With DFT (r2SCAN), we obtain for AgCuTh₂As₂O₂ in P4̄m2 a density of states within about 0.4 eV of the Fermi level of 0.028 states/eV per atom and an energy of mixing from ThCuAsO and ThAgAsO in the P4/nmm structure of 26.14 meV/atom. With DFT (PBEsol), we obtain for Rh on the Co site (Rh_Co) in Co₃Ta in P6₃/mmc (on 1 of 18 sublattice sites) a density of states within about 0.4 eV of the Fermi level of 1.080 states/eV per atom. Calculations on a neutral Sn vacancy (V_Sn) (10-fold site) in Sn₅Ag in Fmmm (simulation box of 24 atoms) with DFT (r2SCAN) (remark: doubtful: it relaxed to a cell whose proportions differ from the given one's by over 8%) yield a density of states within about 0.4 eV of the Fermi level of 0.488 states/eV per atom. With HISS, we obtain for a neutral native Mg interstitial (Mgᵢ) in Ga₉ZnMg₂ in P4/mmm (simulation box of 24 atoms) a density of states within about 0.4 eV of the Fermi level of 0.253 states/eV per atom. Calculations on tetragonal yttrium dicarbide with DFT (r2SCAN) yield a density of states within about 0.4 eV of the Fermi level of 0.250 states/eV per atom. Calculations on a neutral Ga vacancy in Hf6CuGa2 in P-62m (27-atom cell) with rev-vdW-DF2 yield a density of states within about 0.4 eV of the Fermi level of 0.982 states/eV per atom. With DFT (PBEsol), we obtain for a neutral Nb vacancy (Vac_Nb) in VNb₂O₆ in P4₂/mnm (simulation box of 36 atoms) (remark: not the ground state) a density of states within about 0.4 eV of the Fermi level of 0.407 states/eV per atom, a spin polarisation near the Fermi level of 65.30 %, a net spin moment of the cell of 6.921 μB and a largest spin moment on one atom of 1.323 μB. Calculations on a neutral N vacancy (V_N) (site 3 of 4) in Al₆N₄PSb in Cm (simulation box of 24 atoms) with mBEEF yield a density of states within about 0.4 eV of the Fermi level of 0.119 states/eV per atom. With DFT (PBEsol), we obtain for Pd on the Ir site (Pd_Ir) (4-fold site) in Ir₃MgSr₂Sb₄ in C222 (on 1 of 9 sublattice sites) a density of states within about 0.4 eV of the Fermi level of 0.466 states/eV per atom. Calculations on Hf at a substitutional site (Hf_Pd) in fcc palladium (on 1 of 27 sublattice sites) with hybrid DFT (HSE06) yield a density of states within about 0.4 eV of the Fermi level of 1.138 states/eV per atom. Calculations on Pd on the Cu site (Pd_Cu) (site 3 of 3) in SnGa₃Cu₄Sr₂ in P4̄m2 (12.5% Pd-doped) with r2SCAN+SOC yield a density of states within about 0.4 eV of the Fermi level of 0.433 states/eV per atom. With DFT (r2SCAN), we obtain for Cd on the Ga site (Cd_Ga) in Ga₃In₂NiY₃ in P31m (on 1 of 9 sublattice sites) a density of states within about 0.4 eV of the Fermi level of 0.357 states/eV per atom. Calculations on P on the Se site (P_Se) (site 1 of 2) in Pt₂TiS₂Se₄ in P3̄m1 (on 1 of 16 sublattice sites) with rVV10 yield a density of states within about 0.4 eV of the Fermi level of 0.453 states/eV per atom. Calculations on Ni on the Pt site (Ni_Pt) (site 1 of 3) in monoclinic Pt₃Si (on 1 of 24 sublattice sites) with hybrid DFT (HSE06) yield a density of states within about 0.4 eV of the Fermi level of 0.209 states/eV per atom. With DFT (r2SCAN), we obtain for a neutral Ga vacancy in Hf3GaN in Cmcm (30-atom cell) a density of states within about 0.4 eV of the Fermi level of 0.524 states/eV per atom. Calculations on In on the Sn site (In_Sn) in SnRh₂Y in P6₃/mmc (on 1 of 8 sublattice sites) with r2SCAN+SOC yield a density of states within about 0.4 eV of the Fermi level of 0.709 states/eV per atom. With r2SCAN+rVV10, we obtain for a neutral Rh vacancy (V_Rh) (next to 2 Pt and 10 Rh) in PtRh₅ in P6̄2m (simulation box of 36 atoms) a density of states within about 0.4 eV of the Fermi level of 1.672 states/eV per atom. With DFT (r2SCAN), we obtain for Pb substituting for Pd in delta-Pd2Al3 in P-3m1 (8.33% Pb) a density of states within about 0.4 eV of the Fermi level of 0.195 states/eV per atom. Calculations on a neutral Ca vacancy (V_Ca) (next to 4 Ca and 12 Ni) in Ni₈LaCa₃ in R3m (simulation box of 36 atoms) with hybrid DFT (HSE06) yield a density of states within about 0.4 eV of the Fermi level of 0.431 states/eV per atom. Calculations on Lu on the Mn site (Lu_Mn) in SnMn₃ in P6₃/mmc (on 1 of 18 sublattice sites) with DFT (r2SCAN) yield a density of states within about 0.4 eV of the Fermi level of 0.732 states/eV per atom, a spin polarisation near the Fermi level of -51.30 %, a net spin moment of the cell of 64.26 μB and a largest spin moment on one atom of 3.950 μB. With MS1, we obtain for a neutral H interstitial in Ni6InSb in P-6m2 (24-atom cell) a density of states within about 0.4 eV of the Fermi level of 0.813 states/eV per atom. Calculations on a neutral Ir-on-Mg antisite in MgIrZn in C2/m (36-atom cell) with DFT (PBEsol) yield a density of states within about 0.4 eV of the Fermi level of 0.582 states/eV per atom. With DFT (PBEsol), we obtain for a neutral Co vacancy (V_Co) (next to 9 Co and 3 Pd) in PdPtCo₃ in R3m (simulation box of 35 atoms) a density of states within about 0.4 eV of the Fermi level of 1.096 states/eV per atom, a spin polarisation near the Fermi level of -63.46 %, a net spin moment of the cell of 39.88 μB and a largest spin moment on one atom of 1.920 μB. With BEEF-vdW, we obtain for V substituting for Mo (site 2 of 2) in K2Mo3As3 in P-6m2 (1 in 12) a density of states within about 0.4 eV of the Fermi level of 0.514 states/eV per atom.